Calculated properties

Ni6ZnSn [P-6m2] by MACE-MPA-0 (machine-learned potential) (remark: without LO-TO splitting) → top optical phonon 251 cm-1
CdAs2 [I4122], +2% biaxial strain in the (110) plane by WC (remark: doubtful: the gap is so narrow that the bands may be crossed or inverted) → calculated smallest direct gap 0.769 eV
Ta-Ru-Co-Ga compound TaRuCoGa [F-43m] by HSE → density of states within about 0.4 eV of the Fermi level 0.270 states/eV per atom, spin polarisation near the Fermi level 97.45 %, largest spin moment on one atom 1.481 μB
Zr-Pt-Ni compound ZrPt2Ni [I4/mmm] by r²SCAN → energy of formation -0.88 eV/atom
La-Ni-Pd-In compound LaNiPd3In [R3m] by r²SCAN → density of states within about 0.2 eV of the Fermi level 0.433 states/eV per atom
UBi2 [P4/nmm] by MACE-MPA-0 (machine-learned potential) (remark: not the ground state) → elastic constant C44 18.21 GPa, Poisson's ratio (Hill average) 0.300
ordered PdSi2.5Ge0.5P2 [P1], -3% uniaxial strain along [010] by vdW-DF2 → calculated band gap 0.15 eV
Cd3BeS2Te2 [Pm] by HSE → density 5.138 g/cm³, mean distance to the nearest neighbour 2.415 Å, lattice constant a 7.293 Å, lattice constant b 4.227 Å, lattice constant c 7.438 Å, β of the conventional cell 110.3 °